- NbWV2O8 [Cmm2, No. 35], no spin: r2SCAN meta-GGA (remark: doubtful: it includes the strain energy of another functional's geometry) energy relative to the ferromagnetically initialized configuration 332.1 meV per V atom
- CsVI3 [P63/mmc], no spin: revPBE (remark: doubtful: it includes the strain energy of another functional's geometry) energy relative to the ferromagnetically initialized configuration 1469 meV per V atom
- calcite-type VBO3 [R-3c], no spin: AM05 (remark: doubtful: it includes the strain energy of another functional's geometry) energy relative to the ferromagnetically initialized configuration 697.4 meV per V atom
- HfVO4 [P-421m, No. 113], no spin: GGA-PBE (remark: doubtful: it includes the strain energy of another functional's geometry) energy relative to the ferromagnetically initialized configuration 175.8 meV per V atom
- VSeO4 [P21/c, No. 14], spins alternating (010) planes: AM05+U (remark: doubtful: it includes the strain energy of another functional's geometry) energy relative to the ferromagnetically initialized configuration 1.18 meV per V atom
- PbVO3 [P4mm], spins alternating (100) planes: r2SCAN meta-GGA (remark: doubtful: it includes the strain energy of another functional's geometry) energy relative to the ferromagnetically initialized configuration -9.01 meV per V atom
- VNbO4 [Cmmm, No. 65], spins alternating (001) planes: r2SCAN meta-GGA (remark: doubtful: it includes the strain energy of another functional's geometry) energy relative to the ferromagnetically initialized configuration 82.35 meV per V atom
- NaVPO5 [C2/c], no spin: LDA+U (remark: doubtful: it includes the strain energy of another functional's geometry) energy relative to the ferromagnetically initialized configuration 931.9 meV per V atom
- corundum-type V2O3 [R-3c, No. 167], no spin: r2SCAN meta-GGA (remark: doubtful: it includes the strain energy of another functional's geometry) energy relative to the ferromagnetically initialized configuration 410.8 meV per V atom
- WVSe4 [P21/c, No. 14], no spin: r²SCAN+rVV10 (remark: doubtful: it includes the strain energy of another functional's geometry) energy relative to the ferromagnetically initialized configuration 340.1 meV per V atom
- WVO4 [P21/c], spins alternating (001) planes: r2SCAN meta-GGA (remark: doubtful: it includes the strain energy of another functional's geometry) energy relative to the ferromagnetically initialized configuration 116.1 meV per V atom
- rutile VO2 [P42/mnm, No. 136], spins alternating (110) planes: LDA+U (remark: doubtful: it includes the strain energy of another functional's geometry) energy relative to the ferromagnetically initialized configuration -265.6 meV per V atom